Simulation summary

aqueous-phase oxidation by Cl2 of the Si-H bond in silicon modeled as a Si(SiH3)3-H cluster, 3 further explicit waters, etchant at 1 mol/L by ωB97M-V/SMD//B3LYP-D4 (remark: this method missed its lab check) -> electronic energy of the pre-reaction complex with respect to the separated reactants -26.4 kJ/mol, ΔEel(separated reactants → product complex) -366.6 kJ/mol
CH3OH(ads) on I-precovered Mo(321) with an I areal density of 6.3 × 10^14 cm⁻², supercell area of 1.11 nm² by optB88-vdW//rev-vdW-DF2 (remark: the same calculation in rev-vdW-DF2 missed its lab check on clean surfaces) -> adsorption energy (negative values indicate binding) -0.78 eV, change in adsorbate binding energy from the clean surface (positive = weakened, negative = strengthened) 0.27 eV
ZrSiO4 in I41/amd, N on O's site, net spin 0 μB at charge +1 and 1 μB at charge 0 by DD-r2SCAN (remark: one charge is never the lowest (negative U); the same atoms are lower as another defect; a lower electronic state was found; such values missed their lab check) -> vertical transition energy for radiative electron capture, initial charge state +1 0.84 eV, vertical valence-band-to-defect transition energy, initial charge +1 6.84 eV
SiO2(101) (α-cristobalite, 4.9 single silanols/nm²), band of the antisymmetric Ru-C stretch of C bonded to O and Ru (one mode per cell) at the reacting site after the step O-H* + RuCpEt(CO)2 → O-Ru(C5H5)(CO)2* + C2H6, 1.6 nm² surface cell by r2SCAN+rVV10 (remark: not checked against measurements; the product may have lower forms) -> absolute IR intensity A per cell (E-field perpendicular to the surface) 1.0 km/mol
AlCl3 adsorbed on Al-terminated RuAl(100) precovered with 16.7 O per nm², 1.07 nm² cell by rev-vdW-DF2 (remark: the surface itself rearranges; the layer rearranges into a lower form than its reference; it may split as it lands; the layer has a lower arrangement that the search missed) -> adsorbate net charge from Bader charge analysis 0.03 e, Δφ on adsorption 0.12 eV, highest-frequency harmonic mode of the adsorbate 588 cm^-1
rhombohedral LaAlO3 in R-3c, interstitial As by r²SCAN (remark: the guest may have taken a host atom's site) -> Bader charge on As for defect charge state q = +5 2.87 e, Bader charge on As for defect charge state q = -3 -1.68 e
transfer of one iodine atom from adsorbed Mo(NH3)I2 to the Mo/N-terminated β-Mo2N(001) surface to leave adsorbed Mo(NH3)I by rev-vdW-DF2 (remark: the saddle has no imaginary mode on a rigid slab; the saddle is mainly another motion than the bond's breaking) -> Mo–I distance in the transition state, breaking bond 2.94 angstrom, net adsorbate charge at the transition state from Bader analysis -0.21 e, ΔE_ZPE‡ for the forward reaction -0.01 eV
amorphous Ga-Zn-O with Ga:Zn = 2:1, O atom (neighbours Ga at 1.86 Å (which has 4 O), Ga at 2.03 Å (4 O), Zn at 2.03 Å (5 O), Zn at 2.07 Å (5 O); 3.77 Å from the defect) at an O vacancy with one H 3.6 Å away (charge -1; as H on metal; the missing O was bonded to 2 Ga and 1 Zn; the metals nearest to the vacant site are Ga at 1.5 Å, Ga at 1.6 Å, Zn at 2.1 Å, Ga at 3.2 Å and Ga at 3.2 Å) by LAK on r2SCAN geometries (remark: such values missed their lab check; a learned potential made the glass; metals trap two of the electrons; includes a lasting rearrangement of the glass; the sign means little, as η is near 1) -> ¹⁷O quadrupole coupling constant (C_Q) 2.61 MHz, asymmetry parameter η of the electric field gradient tensor 0.98
the gas-phase dissociative electron attachment e⁻ + Nb(O)Et3 → NbEt3⁻ (rearranged) + O by ωB97M-V//ωB97X-D3(BJ) (remark: not checked against measurements) -> thermochemical threshold at 0 K 7.26 eV
amorphous 5:1:3 indium-gallium-zinc oxide, O atom (bonded to 2 In and 1 Ga; 2.68 Å from the defect) at interstitial H (charge -1; as a hydroxyl; nearest metals In at 2.5 Å, In at 2.6 Å, In at 2.6 Å, Ga at 2.7 Å and Zn at 3.0 Å) by r²SCAN (remark: such values missed their lab check; a learned potential made the glass; it may ionize in a larger cell; metals trap two of the electrons, and in HSE06 such forms are almost never as stable as charge +1) -> ¹⁷O quadrupole coupling constant (C_Q) 4.80 MHz, asymmetry parameter η of the electric field gradient tensor 0.43
hexagonal La2O3, strontium–silicon defect pair (Sr(La)–Si(La)), charge 0, atom: Si with 4 O at 1.65 to 1.67 Å, part of the defect by r²SCAN -> ground-state Bader charge of Si 3.15 e
OH/H-terminated Si(100)-(2×1) (one of each per dimer, all OH on the same side of the dimer row), C atom (in a molecule with no bond to the surface; bonded to 2 H and 2 C) of intact adsorbed EtCOOH, surface concentration Γ = 0.85 nm⁻² by HSE06 ΔSCF on r2SCAN+rVV10 geometries (remark: not checked against measurements; the surface is metastable, as it has a lower form; at best metastable, as a reacted form is lower) -> core-level C 1s binding-energy shift (relative to C bonded to 2 H and 2 C in gaseous EtCOOH) -1.19 eV
Mo at the coincidence interface of Ru(0001) with N-terminated wurtzite AlN(000-1), one solute atom per 0.76 nm², matched at 4:3 surface cells, rotated by 30°, AlN strained by 0.5% and 0.5% by r²SCAN (remark: not checked against measurements; an idealized interface, with no sites tried inside the AlN) -> segregation energy at the preferred site with respect to the substitutional position in bulk Ru (negative = exothermic) -0.68 eV
4H-CSi in No. 186, sulfur–phosphorus defect pair (S(C)–P(Si)), 4H polytype, charge +1, Cs symmetry, local vibrational mode: the highest of 3, mostly of atoms other than the defect's P, in a phonon gap by r²SCAN -> fraction of the mode's kinetic energy on a C atom 1.80 Å from the defect's P atom (larger fraction of 2 such atoms) 0.45, kinetic energy distribution (KED) fraction for one carbon atom 1.81 Å from the defect's phosphorus 0.15, fraction of the mode's kinetic energy on a Si atom 2.48 Å from the defect's P atom (larger fraction of 2 such atoms) 0.10, kinetic energy fraction of the mode localized on the smaller contributor of the 2 C neighbors at 1.80 Å from the defect P 0.07, mode kinetic energy fraction on the defect P 0.03, kinetic energy fraction of the mode localized on the smaller contributor of the 2 Si neighbors at 2.48 Å from the defect P 0.03
amorphous In-Ga-Zn oxide (In:Ga:Zn = 1:3:6), O atom (bonded to 4 Zn at 1.93 to 1.95 Å), defect-free, quenched sample 6 by r2SCAN with semicore states (remark: such values missed their lab check; a learned potential made the glass) -> ¹⁷O quadrupole coupling constant (C_Q) -1.25 MHz
scandium-doped HfO2 in the polar Pca2_1 phase, Sc on 6.25% of cation sites with compensating V_O on 1.56% of O sites, Hf30Sc2O63 SQS (one configuration), (111) film strained biaxially by +3%, collective polarization reversal, o-t-o path by r²SCAN (remark: the same calculation in r2SCAN+rVV10 missed its lab check; the tetragonal structure is distorted; real films switch at far lower fields) -> Ec (intrinsic, max. path slope, forward) 20.9 MV/cm, ideal coercive field from the steepest point of the switching energy profile, backward 20.1 MV/cm